formula	case	functional	remark	result
amorphous In-Ga oxide (In:Ga = 1:5)	O atom (bonded to 3 Ga; 3.36 Å from the defect) at an O vacancy holding one H (charge -1; as H on metal; the missing O was bonded to 1 In and 2 Ga; nearest metals In at 1.9 Å, Ga at 2.0 Å, Ga at 2.8 Å, Ga at 3.5 Å and Ga at 3.6 Å)	LAK on r²SCAN geometries	such values missed their lab check; a learned potential made the glass; it may ionize in a larger cell; metals trap two of the electrons, and in HSE06 such forms are almost never as stable as charge +1	electric quadrupole coupling constant C_Q of the O-17 nucleus 4.61 MHz
non-crystalline In–Ga–Zn oxide with [In]:[Ga]:[Zn] = 2:1:3	O atom (bonded to 2 In and 2 Zn at 1.94 to 2.59 Å), defect-free, melt-quenched sample 5	HSE06 on r²SCAN geometries	such values missed their lab check; a learned potential made the glass	electric quadrupole coupling constant C_Q of the O-17 nucleus -1.97 MHz
a-In-Ga-O (cation ratio In:Ga = 1:2)	O atom (bonded to 2 In and 1 Ga at 1.89 to 2.13 Å), defect-free, melt-quenched sample 5	HSE06 on r²SCAN geometries	such values missed their lab check; a learned potential made the glass	electric quadrupole coupling constant C_Q of the O-17 nucleus 4.52 MHz
non-crystalline In–Ga–Zn oxide with [In]:[Ga]:[Zn] = 10:1:1	O atom (bonded to 3 In and 1 Zn; 3.49 Å from the defect) at an O vacancy (charge +2; the missing O was bonded to 4 In; nearest metals In at 2.3 Å, In at 2.5 Å, In at 2.5 Å, In at 3.1 Å and In at 3.6 Å)	HSE06 on r²SCAN geometries	such values missed their lab check; a learned potential made the glass	electric quadrupole coupling constant C_Q of the O-17 nucleus -1.84 MHz
a-In-Ga-O (cation ratio In:Ga = 2:1)	O atom (bonded to 4 In at 2.11 to 2.43 Å), defect-free, melt-quenched sample 7	DFT (r2SCAN)	such values missed their lab check; a learned potential made the glass	electric quadrupole coupling constant C_Q of the O-17 nucleus 2.83 MHz; EFG asymmetry parameter η 0.54
non-crystalline In–Ga–Zn oxide with [In]:[Ga]:[Zn] = 2:3:1	O atom (bonded to 2 In and 2 Ga at 1.83 to 2.30 Å), defect-free, melt-quenched sample 6	HSE06 on r²SCAN geometries	such values missed their lab check; a learned potential made the glass; the sign means little, as η is near 1	electric quadrupole coupling constant C_Q of the O-17 nucleus -3.61 MHz
a-In-Zn-O (cation ratio In:Zn = 1:3)	O atom (of a hydroxyl; neighbours Zn at 1.99 Å (which has 4 O), In at 2.35 Å (6 O), Zn at 2.42 Å (5 O); H at 0.968 Å; 0.97 Å from the defect) at interstitial H (charge -1; as a hydroxyl; nearest metals Zn at 2.4 Å, Zn at 2.7 Å, Zn at 2.7 Å, In at 2.8 Å and In at 2.9 Å)	DFT (r2SCAN)	such values missed their lab check; a learned potential made the glass; it may ionize in a larger cell; metals trap two of the electrons, and in HSE06 such forms are almost never as stable as charge +1; includes a lasting rearrangement of the glass	electric quadrupole coupling constant C_Q of the O-17 nucleus -7.11 MHz; EFG asymmetry parameter η 0.43
Ga$_2$O$_3$ in the amorphous state	O atom (bonded to 3 Ga at 1.82 to 1.93 Å) (the highest in coupling of 3 such), defect-free, melt-quenched sample 5	HSE06 on r²SCAN geometries	such values missed their lab check; a learned potential made the glass	electric quadrupole coupling constant C_Q of the O-17 nucleus 6.37 MHz
non-crystalline In–Ga–Zn oxide with [In]:[Ga]:[Zn] = 4:1:1	O atom (bonded to 3 In and 1 Zn; 2.96 Å from the defect) at an O vacancy with one H 2.6 Å away (charge -1; as H on metal; the missing O was bonded to 3 In and 1 Zn; the metals nearest to the vacant site are Ga at 1.7 Å, In at 1.7 Å, In at 2.5 Å, In at 2.9 Å and Zn at 3.2 Å)	LAK on r²SCAN geometries	such values missed their lab check; a learned potential made the glass; metals trap two of the electrons, and in HSE06 such forms are almost never as stable as charge +1	electric quadrupole coupling constant C_Q of the O-17 nucleus 1.87 MHz
a-In-Zn-O (cation ratio In:Zn = 2:1)	O atom (bonded to 3 In and 1 Zn; 3.35 Å from the defect) at interstitial H (charge +1; as a hydroxyl; nearest metals Zn at 2.4 Å, In at 2.6 Å, In at 2.8 Å, In at 2.9 Å and In at 3.0 Å)	HSE06 on r²SCAN geometries	such values missed their lab check; a learned potential made the glass; the structure isn't a minimum in HSE06	electric quadrupole coupling constant C_Q of the O-17 nucleus 3.59 MHz
amorphous In-Ga-Zn oxide (In:Ga:Zn = 5:1:6)	O atom (bonded to 3 In and 1 Zn; 3.92 Å from the defect) at interstitial H (charge -1; as a hydroxyl; nearest metals In at 2.6 Å, In at 2.6 Å, In at 2.6 Å, Ga at 2.7 Å and Zn at 2.9 Å)	HSE06 on r²SCAN geometries	such values missed their lab check; a learned potential made the glass; it may ionize in a larger cell; metals trap two of the electrons, and in HSE06 such forms are almost never as stable as charge +1; includes a lasting rearrangement of the glass	electric quadrupole coupling constant C_Q of the O-17 nucleus 2.99 MHz
In$_2$O$_3$ in the amorphous state	O atom (bonded to 3 In at 2.07 to 2.18 Å), defect-free, melt-quenched sample 5	DFT (r2SCAN)	such values missed their lab check; a learned potential made the glass	electric quadrupole coupling constant C_Q of the O-17 nucleus 5.05 MHz; EFG asymmetry parameter η 0.88
amorphous Ga-Zn oxide (Ga:Zn = 2:1)	O atom (bonded to 2 Ga and 1 Zn; 3.99 Å from the defect) at interstitial H (charge -1; as H on metal; nearest metals Zn at 1.6 Å, Ga at 1.8 Å, Ga at 2.9 Å, Zn at 3.1 Å and Zn at 3.2 Å)	LAK on r²SCAN geometries	such values missed their lab check; a learned potential made the glass; usually not the lowest form at this charge	electric quadrupole coupling constant C_Q of the O-17 nucleus -4.77 MHz
a-Ga-Zn-O (cation ratio Ga:Zn = 5:1)	O atom (bonded to 2 Ga and 1 Zn at 1.84 to 1.92 Å), defect-free, melt-quenched sample 7	DFT (r2SCAN)	such values missed their lab check; a learned potential made the glass	electric quadrupole coupling constant C_Q of the O-17 nucleus 6.50 MHz; EFG asymmetry parameter η 0.46
a-In-Zn-O (cation ratio In:Zn = 1:2)	O atom (bonded to 1 In and 3 Zn; 2.64 Å from the defect) at an O vacancy with two H 4.1 and 4.2 Å away (charge 0; as two H on metals; the missing O was bonded to 4 In; the metals nearest to the vacant site are In at 2.3 Å, In at 2.6 Å, In at 2.6 Å, In at 2.8 Å and Zn at 3.0 Å)	HSE06 on r²SCAN geometries	such values missed their lab check; a learned potential made the glass; the sign means little, as η is near 1	electric quadrupole coupling constant C_Q of the O-17 nucleus -1.98 MHz
a-In-Zn-O (cation ratio In:Zn = 5:1)	O atom (bonded to 3 In and 1 Zn; 3.85 Å from the defect) at an O vacancy holding one H (charge +1; as H on metal; the missing O was bonded to 3 In; nearest metals In at 1.9 Å, In at 2.0 Å, In at 2.1 Å, Zn at 3.5 Å and In at 3.5 Å)	LAK on r²SCAN geometries	such values missed their lab check; a learned potential made the glass	electric quadrupole coupling constant C_Q of the O-17 nucleus -2.14 MHz
amorphous In-Ga-Zn oxide (In:Ga:Zn = 1:2:1)	O atom (neighbours Ga at 1.91 Å (which has 5 O), Ga at 1.97 Å (5 O), Ga at 1.97 Å (6 O); 2.43 Å from the defect) at interstitial H (charge -1; as H on metal; nearest metals Zn at 1.6 Å, Ga at 1.8 Å, Ga at 2.6 Å, Ga at 3.2 Å and In at 3.2 Å)	HSE06 on r²SCAN geometries	such values missed their lab check; a learned potential made the glass; usually not the lowest form at this charge; includes a lasting rearrangement of the glass	electric quadrupole coupling constant C_Q of the O-17 nucleus 4.64 MHz; EFG asymmetry parameter η 0.26
InGaZnO$_4$ (amorphous, low density, 5.24 g/cm³)	O atom (bonded to 1 In and 2 Ga; 3.84 Å from the defect) at interstitial H (charge -1; as a hydroxyl; nearest metals Zn at 2.5 Å, Zn at 2.6 Å, In at 2.8 Å, Ga at 2.9 Å and Zn at 3.1 Å)	DFT (r2SCAN)	such values missed their lab check; a learned potential made the glass; the structure isn't a minimum in HSE06; metals trap two of the electrons, and in HSE06 such forms are almost never as stable as charge +1; the sign means little, as η is near 1	electric quadrupole coupling constant C_Q of the O-17 nucleus 4.54 MHz; EFG asymmetry parameter η 0.92
non-crystalline In–Ga–Zn oxide with [In]:[Ga]:[Zn] = 3:2:1	O atom (bonded to 2 In and 1 Ga; 3.31 Å from the defect) at an O vacancy holding one H (charge -1; as H on metal; the missing O was bonded to 2 In and 1 Ga; nearest metals Ga at 1.7 Å, In at 1.8 Å, In at 2.2 Å, Ga at 3.1 Å and Ga at 3.4 Å)	LAK on r²SCAN geometries	such values missed their lab check; a learned potential made the glass; it may ionize in a larger cell; metals trap two of the electrons, and in HSE06 such forms are almost never as stable as charge +1	electric quadrupole coupling constant C_Q of the O-17 nucleus 5.22 MHz
amorphous In-Ga-Zn oxide (In:Ga:Zn = 3:1:1)	O atom (bonded to 2 In, 1 Ga and 1 Zn; to 2 In and 1 Zn without the defect; 2.47 Å from the defect) at an O vacancy with one H 2.8 Å away (charge -1; as H on metal; the missing O was bonded to 3 In; the metals nearest to the vacant site are In at 1.6 Å, In at 1.8 Å, In at 2.3 Å, In at 3.2 Å and Ga at 3.6 Å)	LAK on r²SCAN geometries	such values missed their lab check; a learned potential made the glass; it may ionize in a larger cell; metals trap two of the electrons, and in HSE06 such forms are almost never as stable as charge +1	electric quadrupole coupling constant C_Q of the O-17 nucleus -2.58 MHz
a-Ga-Zn-O (cation ratio Ga:Zn = 1:5)	O atom (bonded to 1 Ga and 3 Zn at 1.85 to 2.22 Å), defect-free, melt-quenched sample 3	DFT (r2SCAN)	such values missed their lab check; a learned potential made the glass	electric quadrupole coupling constant C_Q of the O-17 nucleus 2.67 MHz; EFG asymmetry parameter η 0.06
non-crystalline In–Ga–Zn oxide with [In]:[Ga]:[Zn] = 2:1:1	O atom (bonded to 3 In; 3.94 Å from the defect) at an O vacancy with one H 3.7 Å away (charge -1; as H on metal; the missing O was bonded to 1 In, 1 Ga and 1 Zn; the metals nearest to the vacant site are In at 2.2 Å, In at 2.6 Å, Ga at 3.3 Å, Zn at 3.6 Å and Ga at 3.8 Å)	LAK on r²SCAN geometries	such values missed their lab check; a learned potential made the glass; it may ionize in a larger cell; metals trap two of the electrons, and in HSE06 such forms are almost never as stable as charge +1; includes a lasting rearrangement of the glass	electric quadrupole coupling constant C_Q of the O-17 nucleus 2.61 MHz
a-In-Zn-O (cation ratio In:Zn = 1:1)	O atom (bonded to 3 In and 1 Zn at 1.96 to 2.23 Å), defect-free, melt-quenched sample 5	DFT (r2SCAN)	such values missed their lab check; a learned potential made the glass	electric quadrupole coupling constant C_Q of the O-17 nucleus -1.65 MHz; EFG asymmetry parameter η 0.62
non-crystalline In–Ga–Zn oxide with [In]:[Ga]:[Zn] = 1:4:1	O atom (bonded to 1 In and 2 Ga at 1.87 to 2.13 Å), defect-free, melt-quenched sample 5	DFT (r2SCAN)	such values missed their lab check; a learned potential made the glass	electric quadrupole coupling constant C_Q of the O-17 nucleus 5.83 MHz; EFG asymmetry parameter η 0.70